{"compound": "SnGe3Pb6", "space_group": "I-4m2", "method": "r²SCAN+rVV10+SOC", "electronic density of states near the Fermi level (within about 0.2 eV) [states/eV per atom]": 0.141}